Calculated properties

With GGA-PBEsol, we obtain for ZrHfO4 in I41/a a ΔH_mix relative to HfO2 (P42/nmc) and ZrO2 (P42/nmc) of 0.360 meV per atom. Calculations on Zr3HfO8 in I-42m with GGA-PBEsol yield a ΔH_mix relative to HfO2 (P42/nmc) and ZrO2 (P42/nmc) of 0.654 meV per atom.